Calculated properties

compound  symmetry  method  result
MoTiN  #160  DFT-LDA  DOS within ~0.2 eV of EF 0.582 states/eV per atom; average vF 3.596 10⁵ m/s
AgMn3O6  #9  r2SCAN meta-GGA  largest local magnetic moment (spin contribution) 3.740 μ_B